In experiments on MnPt3 (Pm-3m), the ordered moment is 3.64 μB (Cu3Au type, for Mn). r²SCAN gives Cu3Au-type MnPt3 a N(E) within ~0.2 eV of E_F of 0.680 states/eV per atom, a mean Fermi speed of 4.916 10⁵ m/s, a spin polarisation near the Fermi level of 22.72 % and a largest on-site spin moment of 4.005 μ_B.

GGA-PBE predicts that tetragonal AgScTe2 in P4/mmm, no. 123 (under an applied pressure of 1 GPa) has a volume per atom of 25.9 Å^3/atom.

MACE-MPA-0 (machine-learned potential) predicts that tetragonal Fe3Pt2Ni3 in P4mm, no. 99 has a volume per atom of 12.7 Å^3/atom.

GGA-PBEsol gives orthorhombic SnPbZrTiO6 in Imm2, no. 44 (under biaxial strain of -2.4% in the (001) plane) (remark: doubtful: the cell isn't fully relaxed) a harmonic mean of the directional hole effective masses of 0.540 mₑ, a strain energy of 5.974 meV atom⁻¹ and an average in-plane stress (tensile positive) of -2.406 GPa.

GGA-PBE predicts that Ni2GeSi in Pmn21 (-1.5% biaxial strain in the (001) plane) has an average in-plane stress (tensile positive) of -3.292 GPa.

In experiments on CdO (rock-salt, Fm-3m), the band gap is 0.8 eV (298 K, indirect). PBE0 gives CdO in F-43m a calculated E_gap of 1.64 eV.

GGA-PBE gives tetragonal SnSiC2 in P-4m2, no. 115 a unit-cell edge length a of 3.328 Å, a unit-cell edge length c of 4.760 Å, a D_calc of 5.381 g/cm³, an average nearest-neighbor distance of 1.997 Å, a smallest first-neighbour distance of silicon of 1.943 Å and a longest Si–neighbour distance in the first coordination sphere of 1.943 Å.

DFT-LDA predicts that Hf4S2Se3Te3 in P3m1 (-1% uniaxial strain along [1-100]) has a calculated E_gap of 0.00 eV.